Computed values

DFT-r2SCAN predicts that NbZr<sub>5</sub>N<sub>6</sub> in #12 has a logarithmic mean energy of the phonons that couple in r2SCAN of 20.0 meV, a London penetration depth without defects of 46 nm, a coherence length without defects in r2SCAN of 21 nm, a spread of the superconducting gap over the Fermi surface in r2SCAN of 34 % and a product of λ and the phonons' mean square energy in r2SCAN of 1197 meV².

AMSET without the carriers' screening of phonons (r²SCAN's bands fitted to HSE06's, with spin-orbit coupling) predicts that AgIn5Te8 in P-42m has a mobility of holes at 600 K by AMSET of 18 cm²/(V s), a peak power factor with holes at 600 K by AMSET of 12.3 μW/(cm K²), a Seebeck coefficient with 10¹⁹ holes per cm³ at 600 K by AMSET of 353 μV/K, a peak figure of merit with holes at 600 K for an assumed lattice of 0.37, a mobility of holes at 600 K by AMSET along the second-best axis of 21 cm²/(V s) and a rate at which polar phonons scatter holes in the pure crystal at 600 K of 122.3 per ps.

HSE06 with spin-orbit coupling where it matters, averaged at 300 K, over all directions gives MoYB<sub>4</sub> in #55 a mean hole mass in HSE06 of 0.53 mₑ.

DFT-r2SCAN gives Al<sub>2</sub>ZnSiN<sub>4</sub> in #121 (temperature: 300, grain: 20) a lattice thermal conductivity in its best direction at 300 K by the Boltzmann equation in r2SCAN of 72.42 W/(m K), a mean lattice thermal conductivity with one isotope of each element at 300 K by the Boltzmann equation in r2SCAN of 74.26 W/(m K), a share of the heat-carrying phonons' scattering that is by four-phonon collisions at 300 K by the Boltzmann equation in r2SCAN of 2.3 %, a free path beyond which half of the heat is carried at 300 K by the Boltzmann equation in r2SCAN of 350.0 nm, a lattice thermal conductivity along a at 300 K by the Boltzmann equation in r2SCAN of 69.64 W/(m K) and a lattice thermal conductivity along b at 300 K by the Boltzmann equation in r2SCAN of 69.64 W/(m K).